Computed values

## amorphous 1:2:1 indium-gallium-zinc oxide, O atom (bonded to 2 Ga and 1 Zn; 3.37 Å from the defect) at interstitial H (charge +1; as a hydroxyl; nearest metals Ga at 2.5 Å, Ga at 2.5 Å, In at 2.6 Å, Ga at 2.9 Å and Ga at 3.3 Å)
r²SCAN results
remark: such values missed their lab check; a learned potential made the glass
C_Q(¹⁷O): -3.85 MHz
EFG asymmetry parameter η: 0.49

## amorphous ternary oxide containing indium and zinc in a mole ratio of 1 to 3, O atom (bonded to 1 In and 3 Zn; 3.19 Å from the defect) at an O vacancy holding two H (charge +2; as one H on metal and a hydroxyl; the missing O was bonded to 1 In and 3 Zn; nearest metals Zn at 1.9 Å, Zn at 1.9 Å, In at 2.4 Å, Zn at 2.5 Å and Zn at 3.0 Å)
LAK on r²SCAN geometries results
remark: such values missed their lab check; a learned potential made the glass
C_Q(¹⁷O): 1.56 MHz

## InGaZnO4 (amorphous, low density, 4.75 g/cm³), O atom (bonded to 2 In and 2 Ga; 3.70 Å from the defect) at interstitial H (charge -1; as H on metal; nearest metals Ga at 1.5 Å, In at 3.0 Å, Ga at 3.2 Å, Ga at 3.4 Å and Ga at 3.5 Å)
LAK on r²SCAN geometries results
remark: such values missed their lab check; a learned potential made the glass; usually not the lowest form at this charge; the sign means little, as η is near 1
C_Q(¹⁷O): -2.15 MHz

## amorphous 1:1:2 indium-gallium-zinc oxide, O atom (bonded to 2 Ga and 2 Zn at 1.81 to 2.44 Å), quenched sample no. 2, free of defects
r²SCAN results
remark: such values missed their lab check; a learned potential made the glass
C_Q(¹⁷O): -2.85 MHz
EFG asymmetry parameter η: 0.82

## amorphous ternary oxide containing gallium and zinc in a mole ratio of 1 to 2, O atom (bonded to 1 Ga and 2 Zn; to 1 Ga and 3 Zn without the defect; 3.98 Å from the defect) at interstitial H (charge +1; as a hydroxyl; nearest metals Zn at 2.5 Å, Zn at 2.7 Å, Zn at 2.8 Å, Ga at 2.8 Å and Ga at 3.1 Å)
r²SCAN results
remark: such values missed their lab check; a learned potential made the glass; includes a lasting rearrangement of the glass
C_Q(¹⁷O): -3.44 MHz
EFG asymmetry parameter η: 0.82

## amorphous 5:1:3 indium-gallium-zinc oxide, O atom (bonded to 1 In and 2 Ga; 3.49 Å from the defect) at an O vacancy holding two H (charge +2; as one H on metal and a hydroxyl; the missing O was bonded to 3 In and 1 Ga; nearest metals Ga at 1.8 Å, In at 2.3 Å, In at 2.3 Å, In at 2.3 Å and In at 3.5 Å)
r²SCAN results
remark: such values missed their lab check; a learned potential made the glass
C_Q(¹⁷O): -4.80 MHz
EFG asymmetry parameter η: 0.84

## amorphous 2:1:2 indium-gallium-zinc oxide, O atom (bonded to 2 Ga and 1 Zn at 1.86 to 1.97 Å), quenched sample no. 1, free of defects
r²SCAN results
remark: such values missed their lab check; a learned potential made the glass
C_Q(¹⁷O): -2.60 MHz
EFG asymmetry parameter η: 0.59

## amorphous In-Ga-Zn oxide (In:Ga:Zn = 2:2:1), O atom (bonded to 1 In, 1 Ga and 2 Zn; to 1 Ga and 2 Zn without the defect; 3.37 Å from the defect) at interstitial H (charge -1; as a hydroxyl; nearest metals Zn at 2.3 Å, Ga at 2.4 Å, Ga at 2.4 Å, In at 2.8 Å and In at 2.9 Å)
r²SCAN results
remark: such values missed their lab check; a learned potential made the glass; it may ionize in a larger cell; metals trap two of the electrons, and in HSE06 such forms are almost never as stable as charge +1
C_Q(¹⁷O): 2.72 MHz
EFG asymmetry parameter η: 0.82

## amorphous 5:1:6 indium-gallium-zinc oxide, O atom (bonded to 1 In and 3 Zn; 2.77 Å from the defect) at interstitial H (charge -1; as a hydroxyl; nearest metals Zn at 2.4 Å, Zn at 2.5 Å, In at 2.7 Å, Zn at 2.9 Å and Zn at 3.3 Å)
LAK on r²SCAN geometries results
remark: such values missed their lab check; a learned potential made the glass; it may ionize in a larger cell; metals trap two of the electrons, and in HSE06 such forms are almost never as stable as charge +1
C_Q(¹⁷O): 1.39 MHz

## amorphous 3:1:2 indium-gallium-zinc oxide, O atom (bonded to 3 In and 1 Ga; 3.64 Å from the defect) at an O vacancy (charge 0; the missing O was bonded to 2 In and 1 Ga; nearest metals In at 1.5 Å, In at 1.6 Å, Ga at 2.9 Å, Ga at 3.1 Å and In at 3.4 Å)
HSE06 on r²SCAN geometries results
remark: such values missed their lab check; a learned potential made the glass; it may ionize in a larger cell; includes a lasting rearrangement of the glass
C_Q(¹⁷O): 2.58 MHz

## amorphous In-Ga oxide (In:Ga = 1:2), O atom (bonded to 3 Ga; 3.71 Å from the defect) at interstitial H (charge +1; as a hydroxyl; nearest metals Ga at 2.3 Å, In at 2.5 Å, In at 2.5 Å, Ga at 2.7 Å and Ga at 2.9 Å)
r²SCAN results
remark: such values missed their lab check; a learned potential made the glass
C_Q(¹⁷O): 5.53 MHz
EFG asymmetry parameter η: 0.11

## amorphous 1:4:1 indium-gallium-zinc oxide, O atom (bonded to 2 In and 1 Ga; 2.80 Å from the defect) at an O vacancy holding one H (charge -1; as H on metal; the missing O was bonded to 1 In and 2 Ga; nearest metals Ga at 1.4 Å, In at 1.9 Å, Ga at 2.1 Å, In at 3.4 Å and Ga at 3.5 Å)
LAK on r²SCAN geometries results
remark: such values missed their lab check; a learned potential made the glass; metals trap two of the electrons, and in HSE06 such forms are almost never as stable as charge +1
C_Q(¹⁷O): 4.01 MHz

## amorphous 2:3:1 indium-gallium-zinc oxide, O atom (bonded to 1 In, 1 Ga and 1 Zn; to 1 In, 1 Ga and 2 Zn without the defect; 2.38 Å from the defect) at interstitial H (charge -1; as H on metal; nearest metals Ga at 1.5 Å, Ga at 1.9 Å, Ga at 3.1 Å, Ga at 3.6 Å and In at 3.8 Å)
LAK on r²SCAN geometries results
remark: such values missed their lab check; a learned potential made the glass; usually not the lowest form at this charge; includes a lasting rearrangement of the glass
C_Q(¹⁷O): 5.84 MHz

## amorphous 2:1:1 indium-gallium-zinc oxide, O atom (of a hydroxyl; neighbours Ga at 1.95 Å (which has 4 O), Zn at 2.08 Å (4 O), Zn at 2.10 Å (5 O); H at 0.992 Å; 0.99 Å from the defect) at interstitial H (charge -1; as a hydroxyl; nearest metals Ga at 2.3 Å, Ga at 2.4 Å, Zn at 2.6 Å, Zn at 2.6 Å and Zn at 2.6 Å)
HSE06 on r²SCAN geometries results
remark: such values missed their lab check; a learned potential made the glass; it may ionize in a larger cell; metals trap two of the electrons, and in HSE06 such forms are almost never as stable as charge +1
C_Q(¹⁷O): -4.39 MHz
EFG asymmetry parameter η: 0.54

## amorphous 10:1:1 indium-gallium-zinc oxide, O atom (bonded to 4 In; 2.75 Å from the defect) at an O vacancy holding two H (charge +2; as one H on metal and a hydroxyl; the missing O was bonded to 4 In; nearest metals In at 2.1 Å, In at 2.2 Å, In at 2.3 Å, In at 2.3 Å and In at 3.4 Å)
HSE06 on r²SCAN geometries results
remark: such values missed their lab check; a learned potential made the glass
C_Q(¹⁷O): -1.51 MHz

## amorphous ternary oxide containing indium and gallium in a mole ratio of 1 to 1, O atom (bonded to 2 In and 1 Ga at 1.84 to 2.12 Å), quenched sample no. 3, free of defects
HSE06 on r²SCAN geometries results
remark: such values missed their lab check; a learned potential made the glass
C_Q(¹⁷O): 4.05 MHz